Crystal; Symmetry; Case; Functional; Remark; Result
wurtzite gallium(III) nitride; -; substitutional Ge on the N site, net spin 1 μB at charge 0 and 0 μB at charge -1; DD-r2SCAN; such barriers missed their lab check, and real ones can be far lower; "classical electron-capture energy barrier from the crossing of the configuration-coordinate curves, initial charge 0 0.45 eV; Marcus electron-capture barrier, q = 0 0.52 eV; Marcus barrier for hole capture in charge state -1 1.05 eV"
4H-carborundum; -; substitutional Os on the Si site, on the quasi-cubic site of Si, net spin 2 μB at charge +2 and 1 μB at charge +1; DFT-HSE06; such barriers missed their lab check, and real ones can be far lower; "classical hole capture barrier at charge +1 from the configuration coordinate diagram 0.01 eV; Marcus barrier for hole capture in charge state +1 0.00 eV"
monoclinic hafnium dioxide; P21/c; interstitial Ta, net spin 0 μB at charge +1 and 1 μB at charge 0; DFT-HSE06; "the carrier changes its orbital on the way; from an extrapolated curve; such barriers missed their lab check, and real ones can be far lower"; classical electron-capture energy barrier from the crossing of the configuration-coordinate curves, initial charge +1 0.02 eV
beta-trisilicon tetranitride; -; interstitial C, net spin 1 μB at charge -1 and 0 μB at charge -2, in a metastable form at charge -1; DFT-HSE06; "from an extrapolated curve; such barriers missed their lab check, and real ones can be far lower"; classical hole capture barrier at charge -2 from the configuration coordinate diagram 0.88 eV
InGaZnO4; P2/m; N on O's site, with its cations ordered, on the O site with 3 In + 1 Zn neighbours at a mean 2.12 Å, net spin 1 μB at charge +4 and 2 μB at charge +3, in a metastable form at charge +3; DFT-HSE06; "it has rearranged away from the named sites; one charge is never the lowest (negative U); an unsure charge correction; such barriers missed their lab check, and real ones can be far lower"; classical hole capture barrier at charge +3 from the configuration coordinate diagram 0.51 eV
baddeleyite (zirconium oxide); -; substitutional Te on the O site, on the O site with 3 Zr neighbours at a mean 2.09 Å, net spin 1 μB at charge +3 and 0 μB at charge +2, in a metastable form at charge +3; DFT-r2SCAN; "it has rearranged away from the named sites; one charge is never the lowest (negative U); such barriers missed their lab check, and real ones can be far lower"; "classical electron-capture energy barrier from the crossing of the configuration-coordinate curves, initial charge +3 1.16 eV; Marcus electron-capture barrier, q = +3 1.22 eV"
monoclinic gallia; -; substitutional As on the O site, on the O site with 3 Ga neighbours at a mean 1.87 Å, net spin 1 μB at charge +2 and 0 μB at charge +1, in a metastable form at charge +2; DD-r2SCAN; "one charge is never the lowest (negative U); the host also self-traps holes; from an extrapolated curve; such barriers missed their lab check, and real ones can be far lower"; classical hole capture barrier at charge +1 from the configuration coordinate diagram 0.18 eV
elemental silicon-I; -; substitutional Mo impurity, net spin 2 μB at charge 0 and 1 μB at charge -1; DFT-HSE06; such barriers missed their lab check, and real ones can be far lower; "classical electron-capture energy barrier from the crossing of the configuration-coordinate curves, initial charge 0 0.01 eV; Marcus electron-capture barrier, q = 0 0.01 eV"
disilicon dinitride oxide; Cmc21; N vacancy defect, net spin 0 μB at charge +1 and 1 μB at charge 0; DFT-HSE06; "the same atoms are lower as another defect; from an extrapolated curve; such barriers missed their lab check, and real ones can be far lower"; classical electron-capture energy barrier from the crossing of the configuration-coordinate curves, initial charge +1 0.80 eV
hexagonal lanthanum(III) oxide; -; substitutional Zn on the La site, net spin 1 μB at charge -2 and 0 μB at charge -3; DFT-r2SCAN; "one charge is never the lowest (negative U); the carrier changes its orbital on the way; the host also self-traps holes; such barriers missed their lab check, and real ones can be far lower"; "classical hole capture barrier at charge -3 from the configuration coordinate diagram 1.39 eV; Marcus barrier for hole capture in charge state -3 1.12 eV"
α-quartz silicon dioxide; -; substitutional vanadium on the Si site, net spin 1 μB at charge 0 and 2 μB at charge -1; DFT-r2SCAN; "from an extrapolated curve; such barriers missed their lab check, and real ones can be far lower"; classical hole capture barrier at charge -1 from the configuration coordinate diagram 2.45 eV